Simulation summary

With r2SCAN, we obtain for an O atom (bonded to 3 In; 3.80 Å from the defect) at an O vacancy holding one H (charge +1; as H on metal; the missing O was bonded to 1 In, 1 Ga and 1 Zn; nearest metals Ga at 1.8 Å, Zn at 2.0 Å, In at 2.2 Å, In at 3.3 Å and In at 3.7 Å) in amorphous multicomponent oxide with In, Ga and Zn cations in a mole ratio of 10:1:1 (remark: not checked against measurements; a learned potential made the glass; the structure isn't a minimum in HSE06; without the cell's charged background, about 0.2 eV higher per unit of positive charge; with the core hole its sign may differ) an initial-state O 1s binding-energy shift (relative to its element's mean in the defect-free film) of -0.86 eV and an initial-state O 1s binding-energy shift (relative to the same atom without the defect) of 0.05 eV.
Calculations on an As atom occupying an O lattice site (As_O) in monoclinic HfO₂ (P2₁/c) (Wyckoff position 4e, coordinated by 3 Hf and 1 O at an average distance of 2.19 Å) with r2SCAN yield a unpaired electrons (charge +7) of 0.0.